Calculated properties

compound, case, method, remark, result
low-quartz SiO₂ (0001) surface covered with geminal silanols at 9.7 OH groups per nm², "etch step (*O)2SiF2 + CH3F(g) → (*O)SiF3 + *OCH3 (CH3F breaking the Si-O back bond), computational cell spanning 1.44 nm² in the surface plane", HSE06-D3(BJ)//r²SCAN+rVV10 with a ωB97M-V cluster correction, not checked against measurements, adsorption energy E_ads before reaction (negative = exothermic) -0.40 eV; ΔE_rxn from isolated reactants to product 1.55 eV
"m-HfO₂ (-111) slab in vacuum (P21/c, 4 cation layers)", uncovered surfaces, r²SCAN+rVV10, not checked against measurements, "d_1,2 (cation layers numbered from the surface, mean of both surfaces) 3.153 angstrom; d_2,3 (cation layers numbered from the surface, mean of both surfaces) 3.142 angstrom"